reaction Ru(C2H5)Cp(CO)2* → RuCp(CO)2* + C2H5* on Ru(0001) precovered with 1.3 (Cp) per nm², 1.59 nm² of surface per periodic cell; harmonic transition-state theory on r2SCAN+rVV10//rev-vdW-DF2 (remark: the same calculation in rev-vdW-DF2 missed its lab check on clean surfaces' barriers; may be too fast, as any rise to the separated fragments isn't counted); log10 of the forward rate constant in s⁻¹ (200 °C) 9.2; log10 of the forward rate constant in s⁻¹ (300 °C) 9.8; log10 of the forward rate constant in s⁻¹ (400 °C) 10.2; log10 of the reaction probability per collision from the gas (300 °C, if the layer doesn't block it) 0.0
the reaction CH3NH* → CH3* + NH* on Mo(111); harmonic transition-state theory on rev-vdW-DF2 (remark: this method missed its lab check on barriers); log10 of the forward rate constant in s⁻¹ (200 °C) -2.2; log10 of the forward rate constant in s⁻¹ (300 °C) 0.5; log10 of the forward rate constant in s⁻¹ (400 °C) 2.4; log10 of the backward rate constant in s⁻¹ (300 °C, per site at unit coverages) -5.7
cyclo[CCCHCHCHCH]* + O* → cyclo[CCCCHCHCH]* + OH* on Rh(211); harmonic transition-state theory on r2SCAN+rVV10//rev-vdW-DF2 (remark: the same calculation in rev-vdW-DF2 missed its lab check on barriers; the slab's lower magnetic state isn't used); log10 of the forward rate constant in s⁻¹ (200 °C, per site at unit coverages) -2.7; log10 of the forward rate constant in s⁻¹ (300 °C, per site at unit coverages) 0.2; log10 of the forward rate constant in s⁻¹ (400 °C, per site at unit coverages) 2.2; log10 of the backward rate constant in s⁻¹ (300 °C, per site at unit coverages) 0.3